Q: What does r²SCAN ΔSCF on r²SCAN+rVV10 geometries give for a surface F atom (bonded to Al, and to Al of the adsorbate; 0.4 Å above the adsorbate-free surface's top heavy atom) beside intact adsorbed AlMe2Cl on amorphous Al$_2$O$_3$ with a surface fluorine density of 7.2 nm⁻² (adsorbed at an areal density of 0.90/nm²) (remark: its lab check passed, but had no case like this; one small patch, and a learned potential made the glass; the surface is metastable, as it has a lower form; a bond of the surface opens)?
A: The binding energy E$_b$ of the fluorine 1s level with respect to the vacuum level of the surface without adsorbates (calibrated to one measured line) is 693.48 eV.